Calculated properties

crystal, system, functional, remark, reaction barrier measured from the adsorbed reactant [eV]
reaction Rh(MeCp)(chd)* → Rh(cyclo[C(CH2)CHCHCHCH])(chd)* + H* on Rh(211) precovered with 1.7 (MeCp) per nm², "1.78 nm² cell, chd: 1,3-cyclohexadiene", optB88-vdW//rev-vdW-DF2, the same calculation in rev-vdW-DF2 missed its lab check on clean surfaces' barriers; an adsorbed state may be short-lived; the layer has a lower arrangement that the search missed, 0.73
dissociation of adsorbed H2 into 2 H adatoms on Ir(211) with CH2CHCH2 preadsorbed at 1.8 nm⁻², 1.09 nm² cell, r²SCAN+rVV10//rev-vdW-DF2, the same calculation in rev-vdW-DF2 missed its lab check on clean surfaces' barriers; it may split as it lands; the saddle is mainly another motion than the bond's breaking, 0.15